{"formula": "Ga2AlP3", "sg": "Pm, No. 6", "case": "neutral Al vacancy (V_{Al}) (site 2 of 2), 24-atom cell, chemical potentials of the pure elements", "xc": "r²SCAN+D3(BJ)-ATM", "remark": "doubtful: it includes the strain energy of another functional's geometry", "defect formation energy [eV]": 5.27}
{"formula": "Y4Ag2InGa (11-20) surface", "sg": "R-3m, No. 166", "case": "film thickness 5.1 Å", "xc": "DFT (PBEsol)", "surface energy σ [J/m^2]": 1.13}
{"formula": "TaNb4VN6", "sg": "R3", "case": "Fe substituting for V, 1 in 4", "xc": "r²SCAN+rVV10", "density of states within about 0.4 eV of the Fermi energy [states/eV per atom]": 0.208, "DOS spin polarization near E_F [%]": 2.25, "net spin magnetic moment per cell [μ_B]": 2.665, "largest local magnetic moment (spin contribution) [μ_B]": 3.171}
{"formula": "ZrTe", "sg": "P-6m2", "xc": "MS2", "computed electronic band gap [eV]": 0.00}
{"formula": "skippenite (Bi2Se2Te)", "sg": "R-3m, No. 166", "case": "Ag at the Bi position (Ag_{Bi}), substitution level 1/14", "xc": "N12", "remark": "doubtful: it includes the strain energy of another functional's geometry", "substitutional energy [eV]": 1.89}
{"formula": "Y3Au4Ga2", "sg": "C2/m", "case": "(110) surface, 8.2 Å film", "xc": "DFT (PBEsol)", "work function Φ [eV]": 3.57}
{"formula": "Cs2PdSb2", "sg": "C2/c, No. 15", "case": "Pt at the Pd position (Pt_{Pd}), substitution level 1/6", "xc": "HSE06 hybrid DFT", "computed max. energy gap near E_F [eV]": 1.270, "computed HOMO-LUMO energy gap ΔE_HL [eV]": 1.270}
{"formula": "Cs2AuBr7", "sg": "I4/mmm, No. 139", "xc": "PET-OMAD-S+D3(BJ) (machine-learned potential)", "C44 [GPa]": 4.42, "ν_VRH": 0.302}
{"formula": "Au5Ag6Ga", "sg": "C2/m, No. 12", "xc": "r2SCAN meta-GGA", "density of states within about 0.4 eV of the Fermi energy [states/eV per atom]": 0.278}
{"formula": "Pt3In8Ga", "sg": "Pm-3m, No. 221", "case": "Ni at the Pt position (Ni_{Pt}), substitution level 1/6", "xc": "r²SCAN-L", "density of states within about 0.4 eV of the Fermi energy [states/eV per atom]": 0.344}
{"formula": "K7TaAs4", "sg": "Pmn21, No. 31", "case": "neutral K vacancy (V_{K}) (16-fold site), 24-atom host supercell", "xc": "r2SCAN meta-GGA", "net spin magnetic moment per cell [μ_B]": 1, "largest local magnetic moment (spin contribution) [μ_B]": 0.182}
{"formula": "MgCdZn2Se4", "sg": "I-42m, No. 121", "case": "S at the Se position (S_{Se}), substitution level 1/16", "xc": "HSE06 hybrid DFT", "remark": "doubtful: it includes the strain energy of another functional's geometry", "substitutional energy [eV]": -0.08}
{"formula": "TiCo2Pt", "sg": "P4/mmm, No. 123", "case": "Au at the Pt position (Au_{Pt}), 25% Au doping", "xc": "r2SCAN meta-GGA", "density of states within about 0.4 eV of the Fermi energy [states/eV per atom]": 0.487, "DOS spin polarization near E_F [%]": -79.57, "net spin magnetic moment per cell [μ_B]": 6.425, "largest local magnetic moment (spin contribution) [μ_B]": 1.328}
{"formula": "SrZr2Pt2", "sg": "I4/mmm, No. 139", "case": "neutral Sr vacancy (V_{Sr}), 25-atom host supercell", "xc": "r2SCAN meta-GGA", "density of states within about 0.4 eV of the Fermi energy [states/eV per atom]": 0.573}
{"formula": "YMnGe (101) surface", "sg": "P4/nmm, No. 129", "case": "film thickness 10.3 Å", "xc": "HSE06 hybrid DFT", "magnetization M [μB per atom]": 1.07}
{"formula": "HgAsP", "sg": "P3m1, No. 156", "xc": "r²SCAN+D3(BJ)", "lattice parameter along the a axis [angstrom]": 3.410, "c lattice constant [angstrom]": 7.442}